Computed values

DFT (r2SCAN) run on Na₂BeB₂O₅ (P2₁, monoclinic), (100) surface plane finished: valence band maximum below the vacuum level = 5.64 eV
DFT (r2SCAN) run on BeAl₂SiN₄ (Pc, monoclinic), (010) surface plane finished: valence band maximum below the vacuum level = 5.75 eV
r2SCAN+rVV10 run on CaY₂S₄ (Cmmm, orthorhombic), (201) surface plane finished: valence band maximum below the vacuum level = 5.40 eV
DFT (r2SCAN) run on NaAl(SeO4)2 (C2/m), (001) surface finished: valence band maximum below the vacuum level = 6.89 eV
r2SCAN+rVV10 run on BaSO4 (P4/nmm), (211) surface finished: valence band maximum below the vacuum level = 6.66 eV
DFT (r2SCAN) run on MgBe₄CN₂ (R3̄m, rhombohedral), (101̄4) surface plane finished: valence band maximum below the vacuum level = 3.43 eV
r2SCAN+rVV10 run on AgGaTeS (Cc, monoclinic), (010) surface plane finished: valence band maximum below the vacuum level = 5.67 eV
DFT (r2SCAN) run on CaTiN2 (Pmmn), (001) surface finished: valence band maximum below the vacuum level = 3.12 eV
DFT (r2SCAN) run on BeCN2 (Cmc21), (110) surface finished: valence band maximum below the vacuum level = 5.91 eV
DFT (r2SCAN) run on Al2O3 (P2/m), (112) surface finished: valence band maximum below the vacuum level = 7.18 eV
DFT (r2SCAN) run on Na₇NbO₆ (P2₁3, cubic), (110) surface plane finished: valence band maximum below the vacuum level = 3.23 eV
DFT (r2SCAN) run on SnGe (Pnnm, orthorhombic), (010) surface plane finished: valence band maximum below the vacuum level = 4.57 eV
r2SCAN+rVV10 run on PdTe₂O₅ (C2/c, monoclinic), (100) surface plane finished: valence band maximum below the vacuum level = 4.71 eV
DFT (r2SCAN) run on PdTiO₄ (I4₁md, tetragonal), (100) surface plane finished: valence band maximum below the vacuum level = 7.57 eV
DFT (r2SCAN) run on chalcopyrite BeSiAs2 (I-42d), (110) surface finished: valence band maximum below the vacuum level = 5.45 eV
r2SCAN+rVV10 run on Zr5P10O28F14 (C2/m), (100) surface finished: valence band maximum below the vacuum level = 8.16 eV
r2SCAN+rVV10 run on CaSn2As2 (R-3m), (0001) surface finished: valence band maximum below the vacuum level = 3.77 eV
DFT (r2SCAN) run on Cs₃AuO (P6₃/mmc, hexagonal), (101̄0) surface plane finished: valence band maximum below the vacuum level = 2.99 eV
DFT (r2SCAN) run on K₃SnTe₃ (C2/m, monoclinic), (010) surface plane finished: valence band maximum below the vacuum level = 3.78 eV
r2SCAN+rVV10 run on rock-salt CaTe (Fm3̄m, cubic), (100) surface plane finished: valence band maximum below the vacuum level = 4.87 eV
DFT (r2SCAN) run on Ga₂O₃ (Fddd, orthorhombic), (103) surface plane finished: valence band maximum below the vacuum level = 6.62 eV
DFT (r2SCAN) run on Ag₃Cl₂F (I4/mmm, tetragonal), (001) surface plane finished: valence band maximum below the vacuum level = 6.23 eV
r2SCAN+rVV10 run on LiBiPo₂ (R3̄m, rhombohedral), (0001) surface plane finished: valence band maximum below the vacuum level = 4.23 eV
DFT (r2SCAN) run on Cu3Ti2TaO8 (C2), (001) surface finished: valence band maximum below the vacuum level = 4.74 eV
DFT (r2SCAN) run on Y₂BeAl₂O₇ (P4̄2₁m, tetragonal), (201) surface plane finished: valence band maximum below the vacuum level = 6.12 eV
r2SCAN+rVV10 run on 3C-SiC, (110) surface plane finished: valence band maximum below the vacuum level = 5.70 eV [measured: SiC (cubic, F-43m): ionisation energy 7 eV (photoemission threshold)]
DFT (r2SCAN) run on MgCN₂ (R3̄m, rhombohedral), (011̄2) surface plane finished: valence band maximum below the vacuum level = 5.67 eV
r2SCAN+U run on Mn2SiO4 (Pnma), (010) surface finished: valence band maximum below the vacuum level = 4.52 eV
r2SCAN+rVV10 run on ZnSnSb2 (I-42d), (110) surface finished: valence band maximum below the vacuum level = 4.69 eV
DFT (r2SCAN) run on alpha-quartz SiO2 (P3121), (10-11) surface finished: valence band maximum below the vacuum level = 8.31 eV [measured: SiO2 (amorphous): ionisation energy 9.4 eV]
DFT (r2SCAN) run on HBO₂ (Pca2₁, orthorhombic), (210) surface plane finished: valence band maximum below the vacuum level = 8.54 eV
r2SCAN+rVV10 run on K3SbTe3Se (R3m), (11-20) surface finished: valence band maximum below the vacuum level = 3.87 eV